Calculated properties

Within PBEsol, a single Zn adatom at a close-packed step of Rh(100) is found to have a dNN(Rh) at the step foot of 2.53 Å, a Bader charge at the step's foot of 0.35 e and an absolute value of the Hirshfeld magnetic moment at the step's foot of 0.00 μB.